{"formula": "H:Si(100)-2×1 with both atoms of every dimer singly terminated", "case": "reaction Si-H* + ZrCl4 → Si-Cl* + ZrHCl3 (ligand's swap with surface hydrogen), simulation cell of area 1.18 nm²", "xc": "transition-state theory on HSE06-D3(BJ)//r²SCAN+rVV10 with a ωB97M-V cluster correction", "remark": "not checked against measurements; the products lie above the transition state", "decadic logarithm of the rate of passage over the barrier (s⁻¹ per empty site) starting from gas at 1 Torr and 100 °C": -7.5, "decadic logarithm of the rate of passage over the barrier (s⁻¹ per empty site) starting from gas at 1 Torr and 200 °C": -5.8, "decadic logarithm of the rate of passage over the barrier (s⁻¹ per empty site) starting from gas at 1 Torr and 300 °C": -4.6, "decadic logarithm of the rate of passage over the barrier (s⁻¹ per empty site) starting from gas at 1 Torr and 400 °C": -3.8, "log10 of the rate constant (s⁻¹) for reaction from the adsorbed state at 100 °C": -3.7, "log10 of the rate constant (s⁻¹) for reaction from the adsorbed state at 200 °C": -0.4}
{"formula": "monoclinic HfO2", "sg": "P21/c", "case": "Zr on Hf's site next to interstitial H, net spin 0 μB at charge +1 and 1 μB at charge 0", "xc": "DD-r²SCAN", "remark": "one charge is never the lowest (negative U); the host also self-traps holes; such values missed their lab check", "photon energy of vertical emission on hole capture at charge 0, if radiative [eV]": 4.60}
{"formula": "a 4-atom Au cluster on a free monolayer of MoS2, with one top S in 16 missing", "case": "lowest form found, unreacted with the surface", "xc": "PBEsol", "remark": "the same calculation in r2SCAN+rVV10 missed its lab check", "energy per atom relative to the bulk metal [eV]": 0.99, "mean adsorption energy per atom relative to free atoms (positive = exothermic) [eV]": 2.74}
{"formula": "bare NiAl(110)", "case": "surface Al atom (bonded to 6 Ni and 3 Al, and to F of the adsorbate; 0.1 Å above the adsorbate-free surface's top heavy atom) beside reacted CF2 (split into CF (on Al and Ni) and F (on Al)), coverage 1.08 per nm²", "xc": "r²SCAN+rVV10", "remark": "other products may be lower", "minimum Al–Ni bond length [Å]": 2.41, "longest Al–Ni bond [Å]": 2.70, "min. Al-Al bond distance [Å]": 2.76, "largest bonded Al–Al distance [Å]": 3.00, "aluminum–fluorine bond distance to the adsorbate [Å]": 1.90}
{"formula": "reduced-density amorphous InGaZnO4 (ρ = 5.24 g cm⁻³)", "case": "O atom (bonded to 1 In, 1 Ga and 1 Zn; 3.72 Å from the defect) at an O vacancy (charge 0; the missing O was bonded to 1 Ga and 2 Zn; nearest metals Ga at 1.6 Å, Zn at 1.7 Å, Zn at 2.1 Å, Zn at 2.9 Å and Ga at 3.0 Å)", "xc": "LAK on r²SCAN geometries", "remark": "such values missed their lab check; a learned potential made the glass; includes a lasting rearrangement of the glass", "C_Q(¹⁷O) [MHz]": 4.60}
{"formula": "wurtzite AlN with Sc on 50% of the cation sites, with the dopants filling adjacent basal planes in turn", "case": "stress-free, Al24Sc24N48 cell, uniform polarization reversal through the layered hexagonal structure", "xc": "LDA", "remark": "the same calculation in r2SCAN+rVV10 missed its lab check; real films switch at far lower fields", "intrinsic coercive field from the maximum slope of the switching path, forward [MV/cm]": 11.6, "homogeneous-switching coercive field from the path's steepest slope, backward [MV/cm]": 11.5}
{"formula": "amorphous SiO2 with 4.1 F per nm²", "case": "reaction Mo(CO)6 → Mo(CO)5* + CO, 1.45 nm² cell", "xc": "rev-vdW-DF2//r²SCAN+rVV10", "remark": "r2SCAN+rVV10 missed its lab check on barriers; one patch of a glass that a learned potential made; the saddle may be that of another motion; the slab has a lower form", "activation barrier from the adsorbed state [eV]": 1.60, "transition-state level, with the zero of energy at the separated reactants [eV]": 1.09}
{"formula": "Ir(acac)3/H2O thermal ALD process for Ir on Ir(111)", "case": "doses: 10 Pa for 2 s then 100 Pa for 10 s, with 5 s purges, acac: acetylacetonate", "xc": "a mean-field microkinetic model on RPBE//rev-vdW-DF2 (worse than guessing on published processes)", "remark": "this model missed its lab check; the model has no sink for the precursor's carbon, so any that stays limits growth; no growth of Ir; that may be false, as this functional puts deposition too far uphill", "net Ir gain per ALD cycle at a substrate temperature of 100 °C [atoms/nm²]": 0.00, "net Ir gain per ALD cycle at a substrate temperature of 200 °C [atoms/nm²]": 0.00, "net Ir gain per ALD cycle at a substrate temperature of 300 °C [atoms/nm²]": 0.00, "net Ir gain per ALD cycle at a substrate temperature of 400 °C [atoms/nm²]": 0.00}
{"formula": "wurtzite AlN", "sg": "P63mc", "case": "Hf on Al's site, charge +1, no free-carrier scattering, 1e20 defects/cm³", "xc": "r²SCAN + T-matrix and Boltzmann transport", "remark": "this method missed its lab check on dopants that give free carriers; the defect's scattering is probably a little low", "phonon thermal conductivity normal to the c-axis at room temperature [W m-1 K-1]": 112, "phonon thermal conductivity parallel to the c-axis at room temperature [W m-1 K-1]": 117}
{"formula": "SiBrCl2 adsorbate on (021)-oriented C49 TiSi2 terminated by its Si plane (lattice constants a < c < b)", "xc": "rev-vdW-DF2", "remark": "some starts fell apart, so it may be short-lived", "shortest Si(adsorbate)–Si(surface) bond length [Å]": 2.34, "max. Cl-Si bond length (adsorbate) [Å]": 2.08, "Si–Br bond distance in the adsorbate [Å]": 2.24}
{"formula": "amorphous In-Zn-O with In:Zn = 5:1", "case": "In atom (bonded to 5 O; 3.30 Å from the defect) at an O vacancy holding two H (charge +2; as one H on metal and a hydroxyl; the missing O was bonded to 3 In; nearest metals In at 2.1 Å, In at 2.1 Å, In at 2.3 Å, In at 3.4 Å and In at 3.6 Å)", "xc": "HSE06 on r²SCAN geometries", "remark": "such values missed their lab check, which had only other elements; a learned potential made the glass; includes a lasting rearrangement of the glass", "¹¹⁵In NMR quadrupolar coupling parameter C_Q [MHz]": 374}
{"formula": "gas-phase dissociative electron attachment e⁻ + ZnCl(OPh) → ZnCl⁻ + OPh", "xc": "PBE0-D3(BJ)//ωB97X-D3(BJ)", "remark": "not checked against measurements", "thermochemical threshold at 0 K [eV]": 0.69}
{"formula": "GaF2 + I channel of gas-phase GaF2I dissociation", "xc": "CCSD(T)//ωB97X-D3(BJ)", "remark": "not checked against measurements", "bond strength (BDE, 0 K) [eV]": 2.95}
{"formula": "CoBr2⁺ formation from gas-phase CoClBr2 (e⁻ + CoClBr2 → CoBr2⁺ + Cl + 2e⁻)", "xc": "ωB97M-V//ωB97X-D3(BJ)", "remark": "not checked against measurements; a ground state's spin is unsure", "thermochemical threshold at 0 K [eV]": 12.10}
{"formula": "ion-pair production in the gas phase (e + AsH2Br → AsH2⁺ + Br⁻ + e)", "xc": "r²SCAN-D4//ωB97X-D3(BJ)", "remark": "not checked against measurements", "thermochemical threshold at 0 K [eV]": 8.96}
{"formula": "gaseous Ru(PH3)", "case": "name: (phosphine)ruthenium", "xc": "ωB97X-D3(BJ)", "remark": "a species has a lower, rearranged form", "d(Ru–P) [Å]": 2.146}